Simulation summary

crystal; symmetry; system; theory; remark; result
SnGa3Ba2; Pmm2, orthorhombic; 119Sn Mössbauer spectrum; DFT (r2SCAN); -; "Sn isomer shift relative to CaSnO3 or SnO2 1.88 mm/s; nuclear quadrupole splitting of Sn 0.58 mm/s; Vzz at the Sn nucleus -7.00 ×10²¹ V/m²; ηQ(Sn) 0.16"
Sn3Ti10Sb3; P-62m, hexagonal; -; DFT (r2SCAN); metallic, and in good metals electrons carry most of the heat; "bulk modulus divided by modulus of rigidity 2.69; vl 5.10 km/s; shear sound velocity 2.54 km/s; average sound velocity 2.85 km/s; θ_Debye 319 K; glass limit of κ_lat 0.80 W/mK"
Pt3La4Si; Pmm2, orthorhombic; -; DFT (r2SCAN); -; "shortest Pt–Si bond length 2.74 angstrom; nearest-neighbour Pt–Pt distance 3.01 angstrom; shortest La–Pt bond length 3.05 angstrom"
PbKRbBr4; I4mm, tetragonal; -; r²SCAN+rVV10; -; "shortest Pb–Br bond length 2.91 angstrom; shortest K–Br bond length 3.17 angstrom; shortest Rb–Br bond length 3.27 angstrom"